crystal; symmetry; case; method; remark; result
SiGe; Pnnm, no. 58; -; PET-OMAD-S (machine-learned potential); -; "G_VRH 47.07 GPa; E_Hill 117.1 GPa; Poisson's ratio (Voigt–Reuss–Hill average) 0.244; theoretical Vickers hardness (Hv, empirical model) 7.108 GPa; longitudinal sound velocity vl (polycrystalline) 5.934 km/s; S-wave velocity of the polycrystalline material 3.455 km/s"
LaYZnGa; Imm2, no. 44; -; r²SCAN; -; V/N 24.8 Å^3/atom
RbBiO2; C2/c, no. 15; -; revM06; -; calculated lowest direct band-gap energy E_dir 4.776 eV
Ga3AlPAs3; Pmm2, no. 25; (001) in-plane biaxial strain of +3%, no out-of-plane cell relaxation; GFN1-xTB (tight binding); -; "energy relative to the unstrained structure 16.11 meV/atom; average in-plane stress (tensile positive) 3.505 GPa"
ZrAuGa; F-43m, no. 216; -; LDA; -; "C44 70.51 GPa; Poisson's ratio (Voigt–Reuss–Hill average) 0.325; longitudinal sound velocity vl (polycrystalline) 4.630 km/s; S-wave velocity of the polycrystalline material 2.358 km/s; elastic Debye temperature θD 291.7 K"
MgZnO2; P6_3mc, no. 186; pressurized to 6 GPa; GGA-PBEsol; -; "lowest optical phonon frequency at Γ (imaginary shown as negative) 72.83 cm⁻¹; directionally averaged lattice thermal conductivity κL at 300 K 36.59 W/(m K); lattice contribution to the thermal conductivity normal to the c axis at 300 K 42.51 W/(m K); κL along the c axis at 300 K 24.77 W/(m K); directionally averaged lattice thermal conductivity at 300 K without isotope scattering 40.12 W/(m K)"
Al4As3Sb; Pmm2, no. 25; pressurized to 4.5 GPa; r²SCAN; -; "lowest optical phonon frequency at Γ (imaginary shown as negative) 68.08 cm⁻¹; directionally averaged lattice thermal conductivity κL at 300 K 50.89 W/(m K); directionally averaged lattice thermal conductivity at 300 K without isotope scattering 51.57 W/(m K)"
Ta2W2Mo; I4mm, no. 107; -; r2SCAN+rVV10; -; DOS within ~0.2 eV of EF 0.488 states/eV per atom
TaPt; P4/nmm, no. 129; -; GGA-PBEsol; without LO-TO splitting; highest optical phonon frequency at Γ 181 cm⁻¹
SiO2; C2; -2.4% biaxial strain in the (010) plane, other dimensions held; HSE; -; "average nearest-neighbor distance ⟨dNN⟩ 1.606 Å; distance from silicon to the closest atom in its first coordination shell 1.602 Å; largest Si–ligand distance in the first coordination shell 1.612 Å"
Rb2HfBr4I2; C2/m; -; rSCAN; -; V/N 38.0 Å^3/atom
InAlPAs; Pmm2; +1.5% uniaxial strain along [001]; HSE; without LO-TO splitting; highest optical phonon frequency at Γ 418 cm⁻¹